Calculations on Bi2S2BrI [Pmm2] with SevenNet-l3i5+D3(BJ) (machine-learned potential) yield a volume of 32.9 Å³/atom.